Compound & Symmetry & Case & Method & Result \\
\hline
Mn5Ge & Cmmm & - & r2SCAN & plasma frequency 3.65 eV; rms Fermi velocity 3.25 ×10⁵ m/s; resistivity times mean free path 13.8 ×10⁻¹⁶ Ω m²; lowest plasma frequency 3.20 eV; highest plasma frequency 3.95 eV; resistivity times mean free path along best axis 11.9 ×10⁻¹⁶ Ω m² \\
NaErP4O12 & P21/c & - & r2SCAN & electron density of states mass 0.53 m_e; effective density of conduction states at 300 K 9.8e+18 per cm³; distance to the next conduction band 0.65 eV; hole mass 7.8 m_e; hole density of states mass 9.6 m_e; effective density of valence states at 300 K 7.5e+20 per cm³ \\
Co3La2BaO9 & Cm & - & HSE06 & calculated band gap 0.2 eV \\
SnLa2SrO6 & R3 & - & r2SCAN & hole mass (in the ab plane) 2.1 m_e; hole mass (along c) 7.2 m_e \\
Al3Cu2CoZr2Hf & Amm2 & - & r2SCAN & elastic constant (C44) 68.8 GPa; elastic constant (C55) 107 GPa; elastic constant (C66) 110 GPa \\
perovskite PdLaO3 & - & - & r2SCAN & colour CIELAB (L*) 66; colour CIELAB (a*) 2; colour CIELAB (b*) 17; colour CIELAB (C*) 17 \\
KCdFeCl5 & C2/c & - & HSE06 & calculated least direct gap 3.63 eV \\
VTi2Sb & Ama2 & - & r2SCAN & formation energy -0.4 eV per atom \\
AuPt2W & P4/mmm & - & r2SCAN & interband ε2 (3 eV) 18; interband ε2 (5 eV) 9.7 \\
PbNaK2F8 & P2/m & - & r2SCAN & magnetisation 0.060 T \\
Sn2Ti5N3 & R-3m & - & r2SCAN & unscreened plasma energy of free electrons 4.17 eV; least unscreened plasma energy over polarisations 3.08 eV; plasmonic quality −ε1/ε2 at 633 nm 0.15; sunlight absorbed by an opaque piece 39 %; daylight through a 10 nm film 24 %; mean interband ε2 from 800 to 2500 nm 47 \\
Mo2La2O7 & Pnnm & - & r2SCAN+U & shear modulus 67.5 GPa; Young's modulus 174 GPa; Poisson ratio 0.29; density 6.56 g/cm³; hydrostatic bulk modulus 129 GPa; universal anisotropy index 0.90 \\
PdSrTe & I4_1md & - & r2SCAN+rVV10 & shear modulus 23.4 GPa; Young's modulus 62.6 GPa; Poisson ratio 0.34; density 6.65 g/cm³; hydrostatic bulk modulus 63.0 GPa; universal anisotropy index 0.37 \\
Co2Pr2I & P6_3/mmc & - & r2SCAN+rVV10 & interband ε2 (3 eV) 11; interband ε2 (5 eV) 6.4 \\
Tl3K6Cl14 & P3 & - & r2SCAN+rVV10 & nearest neighbours (Tl–Cl) 2.45 Å; nearest neighbours (K–Cl) 2.97 Å \\
Al3WZr2 & R-3m & - & r2SCAN & interband ε2 (0.5 eV) 47; interband ε2 (0.75 eV) 50; interband ε2 (1 eV) 34; interband ε2 (1.25 eV) 25; interband ε2 (1.5 eV) 24; interband ε2 (2 eV) 19 \\
LaMgNiAl & Amm2 & - & r2SCAN & bulk modulus 66 GPa \\
Y2Sc3S6 & C2/m & - & r2SCAN & elastic constant (C44) 69.7 GPa; elastic constant (C55) 69.6 GPa; elastic constant (C66) 53.8 GPa; elastic constant (C15) -22.0 GPa; elastic constant (C25) 22.3 GPa; elastic constant (C35) 0.0 GPa \\
CrSi2 & I4/mmm & - & r2SCAN & field gradient Vzz (Cr) -4.48 ×10²¹ V/m²; field gradient's asymmetry (Cr) 0.00; quadrupole coupling size (Cr) 16.2 MHz; highest NQR line (Cr) 8.12 MHz; field gradient Vzz (Si) -1.54 ×10²¹ V/m²; field gradient's asymmetry (Si) 0.00 \\
CrFeSr2O6 & P1 & - & r2SCAN+U & elastic constant (C44) 94.3 GPa; elastic constant (C55) 96.4 GPa; elastic constant (C66) 45.5 GPa; elastic constant (C14) 4.4 GPa; elastic constant (C15) -11.3 GPa; elastic constant (C16) 24.3 GPa \\
SnAl3Au4La2 & P-4m2 & - & r2SCAN & plasma frequency 5.02 eV; rms Fermi velocity 6.61 ×10⁵ m/s; resistivity times mean free path 13.7 ×10⁻¹⁶ Ω m²; lowest plasma frequency 4.19 eV; highest plasma frequency 5.38 eV; resistivity times mean free path along best axis 12.0 ×10⁻¹⁶ Ω m² \\
GaZnAgF6 & P-31c & - & r2SCAN & electrons per atom (filled shells, Ag 4d) 10; band centre from the valence band top (filled shells, Ag 4d) -0.56 eV; electrons per atom (filled shells, Zn 3d) 10; band centre from the valence band top (filled shells, Zn 3d) -4.62 eV; electrons per atom (filled shells, Ga 4s) 0.4; band centre from the valence band top (filled shells, Ga 4s) -7.58 eV \\
PtIr6Co & C2/m & - & r2SCAN & shear modulus 188 GPa; Young's modulus 475 GPa; Poisson ratio 0.27; density 20.9 g/cm³; hydrostatic bulk modulus 337 GPa; universal anisotropy index 0.24 \\
HfNb2Ru5B2 & Cmmm & 99Ru Mössbauer spectrum & r2SCAN & mean isomer shift against Ru metal -0.12 mm/s \\